Calculated properties

adatom of boron on the ScSi(010) surface terminated by scandium atoms, lattice axes ordered c < a < b, 1.7 B/nm², energetically most favourable site by rev-vdW-DF2 -> B local vibrational mode (LVM) frequency, lowest of three, host frozen 193 cm-1, B vib. freq. (fixed host, 2nd highest of 3 modes) 225 cm-1, B local vibrational mode (LVM) frequency, highest of three, host frozen 622 cm-1